Computed values

compound; space group; case; functional; remark; overall reaction energy per removed atom [eV]
bulk AlF3; R-3c; etch reaction AlF3(s) + 2 CH4(g) → AlF(CH3)2(g) + 2 HF(g); RPBE//r²SCAN+rVV10; only r2SCAN+rVV10 has a lab check's verdict; 5.36
amorphous HfO2 surface with an F coverage of 6.7 nm⁻²; -; reaction Hf* + 4 F* + 2 Al(CH3)3(g) → Hf vacancy + HfF2(CH3)2(g) + 2 AlF(CH3)2(g) at a top Hf atom (originally bonded to 5 F and 1 O), surface unit cell of 1.19 nm²; ωB97M-V//r²SCAN+rVV10; "r2SCAN+rVV10 missed its lab check on which materials etch; one patch of a glass that a learned potential made; the surface is metastable, as it has a lower form"; 4.82
amorphous Al2O3 surface with an F coverage of 7.2 nm⁻²; -; reaction Al* + 3 F* + Si(CH3)3(OCH3)(g) → Al vacancy + AlF2(OCH3)(g) + SiF(CH3)3(g) at a top Al atom (originally bonded to 2 O and 2 F), surface unit cell of 1.11 nm²; r²SCAN+rVV10; "this method missed its lab check on which materials etch; one patch of a glass that a learned potential made; the surface is metastable, as it has a lower form"; 3.26